Compound & Case & Functional & Remark & Result \\
\hline
OH adsorbed on the clean Ti(0001) surface & molecularly adsorbed at 0.84 per nm² & r2SCAN+rVV10 & the slab's magnetism is unchecked; the slab's magnetism is probably much exaggerated; at best metastable, as a reacted form is lower in r2SCAN+rVV10 & deformation energy of the surface 0.05 eV; deformation energy of the adsorbate 0.01 eV; interaction energy of the deformed adsorbate and surface -5.73 eV; nonlocal dispersion term of the adsorption energy -0.12 eV; zero-point energy change on adsorption 0.14 eV; highest harmonic wavenumber of the adsorbate 3779 cm-1 \\
amorphous oxide with a metal composition of In:Ga:Zn = 1:3:2 & O atom (bonded to 1 In, 1 Ga and 2 Zn; 3.90 Å from the defect) at an O vacancy (charge +2; the missing O was bonded to 2 In and 1 Zn; nearest metals In at 2.2 Å, In at 2.5 Å, Zn at 2.7 Å, Ga at 3.4 Å and Ga at 3.5 Å) & DFT-r2SCAN & not checked against measurements; a learned potential made the glass; includes a lasting rearrangement of the glass; without the cell's charged background, about 0.2 eV higher per unit of positive charge; with the core hole its sign may differ & initial-state O 1s binding-energy shift (relative to its element's mean in the defect-free film) 0.10 eV; initial-state O 1s binding-energy shift (relative to the same atom without the defect) 0.02 eV \\
gas-phase ion-pair formation e⁻ + InMe2(tBu) → InMe(tBu)⁺ + CH3⁻ + e⁻ & - & PBE0-D3(BJ)//ωB97X-D3(BJ) & not checked against measurements & thermochemical threshold energy at 0 K 8.23 eV \\
α-molybdenum disilicide & rhodium replacing molybdenum & DFT-r2SCAN & not checked against measurements & lowest principal value of the elastic dipole (positive if it expands the crystal) -4.9 eV; middle principal value of the elastic dipole (positive if it expands the crystal) 0.8 eV; highest principal value of the elastic dipole (positive if it expands the crystal) 0.8 eV \\
layered hexagonal (held flat) AlN with Mg on 4.17% of the cation sites and Zr on 4.17% of the cation sites & stress-free, one quasi-random Al44Mg2Zr2N48 cell & HSE06 on r2SCAN+rVV10 geometries & not checked against measurements & energy relative to the wurtzite phase 180.0 meV per formula unit \\
(Sb, N) co-doped anatase TiO2 (2 Sb_Ti + 2 N_O in 8 f.u.) & lowest-energy configuration found, zero stress, space group Pm, axes of the ideal anatase cell with a ≤ b & DFT-PBEsol & not checked against measurements & lattice constant a 3.772 Å; lattice constant b 3.819 Å; lattice constant c 9.957 Å; volume per formula unit 35.86 Å³ \\
a 4-layer stack of MoSe2 in AbA BcB AbA BcB stacking & sites lettered from the bottom, anions in capitals, doped by two symmetric gates, carriers at 300 K, atoms held fixed & rev-vdW-DF2 & not checked against measurements & share of the carriers on layer 1 from the bottom with 3×10¹³ holes per cm² 0.17; share of the carriers on layer 2 from the bottom with 3×10¹³ holes per cm² 0.34; share of the carriers on layer 3 from the bottom with 3×10¹³ holes per cm² 0.30; share of the carriers on layer 4 from the bottom with 3×10¹³ holes per cm² 0.19; share of the carriers on layer 1 from the bottom with 1×10¹³ holes per cm² 0.12; share of the carriers on layer 2 from the bottom with 1×10¹³ holes per cm² 0.41 \\
clean copper (111) surface & inhibitor layer of (dimethylamino)dimethyl(octyl)silane (bound by SiMe2(nOct)(NMe2) → SiC12H28N* + ½ H2), A = 1.48 nm² per cell & r2SCAN+rVV10 & this method missed its lab check on layers' densities and losses & reaction energy per added molecule (from 0 to 0.7 per nm²) -1.18 eV; reaction energy per added molecule (from 0.7 to 1.3 per nm²) -0.83 eV; reaction energy per added molecule (from 1.3 to 2 per nm²) 0.16 eV \\